DFT results

| compound | system | theory | remark | result |
|---|---|---|---|---|
| pristine W(110) | reaction MoCl5 → MoCl4* + Cl* at a full inhibitor layer of 3-hexyne (bound by hexyne → C6H9* + ½ H2; 3.4 per nm²), cell footprint 1.48 nm² | r2SCAN+rVV10 | the inhibitors move aside, over an unknown barrier | reacting Mo-Cl distance at the transition state 3.87 Å; reacting Mo-W distance at the transition state 2.61 Å; reacting Cl-W distance at the transition state 3.57 Å |
| bare Pt(111) | reaction MoCl5 → MoCl4* + Cl* at a full inhibitor layer of trimethoxy(propyl)silane (bound by Si(nPr)(OMe)3 → SiC6H15O3* + ½ H2; 1.8 per nm²), less one molecule per cell,, 1.67 nm² cell | r2SCAN+rVV10 | - | reacting Mo-Cl distance at the transition state 3.39 Å; reacting Mo-Pt distance at the transition state 2.46 Å; reacting Cl-Pt distance at the transition state 2.33 Å |
| clean TiN(100) surface | reaction MoO2Cl2 → MoO2Cl* + Cl* at a full inhibitor layer of pivalic acid (bound by tBuCOOH → C5H9O2* + ½ H2; 3.9 per nm²), cell footprint 1.78 nm² | r2SCAN+rVV10 | its electronic state is in doubt; the reference layer relaxed to a lower form | reacting Mo-Cl distance at the transition state 3.02 Å; reacting Cl-Ti distance at the transition state 2.66 Å |
| bare Ru(0001) | reaction MoCl5 → MoCl4* + Cl* at a full inhibitor layer of (dimethylamino)trimethylsilane (bound by SiMe3(NMe2) → SiC5H14N* + ½ H2; 1.9 per nm²), less one molecule per cell,, 1.57 nm² cell | r2SCAN+rVV10 | - | reacting Mo-Cl distance at the transition state 3.24 Å; reacting Cl-Ru distance at the transition state 2.56 Å |
| pristine Cu(111) | reaction MoCl5 → MoCl4* + Cl* at a full inhibitor layer of ethanol (bound by EtOH → C2H5O* + ½ H2; 4.7 per nm²), cell footprint 1.48 nm² | r2SCAN+rVV10 | an unconfirmed saddle; the inhibitors move aside, over an unknown barrier | reacting Mo-Cl distance at the transition state 3.40 Å; reacting Cl-Cu distance at the transition state 2.40 Å |
| pristine Mo(110) | reaction MoO2Cl2 → MoO2Cl* + Cl* at a full inhibitor layer of 3-hexyne (bound by hexyne → C6H9* + ½ H2; 3.3 per nm²), less one molecule per cell,, cell footprint 1.54 nm² | r2SCAN+rVV10 | an unconfirmed saddle | reacting Mo-Cl distance at the transition state (shorter of two) 2.94 Å; reacting Mo-Cl distance at the transition state (longer of two) 3.02 Å; reacting Mo-Mo distance at the transition state 2.71 Å |
| bare C54 TiSi₂(001) surface | reaction MoCl5 → MoCl4* + Cl* at a full inhibitor layer of acetylacetone (enol) (bound by Hacac → C5H7O2* + H*; 2.6 per nm²), cell footprint 1.57 nm² | r2SCAN+rVV10 | an unconfirmed saddle; the inhibitors move aside, over an unknown barrier; the slab has a lower form | reacting Mo-Cl distance at the transition state 3.05 Å; reacting Mo-Si distance at the transition state 2.53 Å; reacting Cl-Ti distance at the transition state 2.39 Å |